Q: What does DD-PBE0 on HSE06 geometries give for a B–B defect pair (B(C)–B(C)) in 3C-SiC (3C polytype, charge -1, spin 1/2, about C2v symmetry, nucleus: C with 4 Si at 1.88 to 1.89 Å, 6.19 Å from the atom with the most spin, mean of 2 alike)?
A: The A_iso(¹³C) is 1.90 MHz, the dipolar ¹³C hyperfine coupling constant T (A∥ = a_iso + 2T) is 1.30 MHz and the Voronoi spin population of the atom is 0.011 electrons.

Q: What does r2SCAN on HSE06 geometries give for a Mg–Si defect pair (Mg(C)–Si(C)) in C in Fd-3m (charge -1, spin 1/2, about Cs symmetry, nucleus: C with 2 C at 1.44 to 1.45 Å, 1 Mg at 1.80 Å and 1 Si at 1.94 Å, with the most spin) (remark: in a test radical the isotropic part was over 25% off the all-electron value)?
A: The A_iso(¹³C) is 134 MHz and the dipolar ¹³C hyperfine coupling constant T (A∥ = a_iso + 2T) is 54.8 MHz.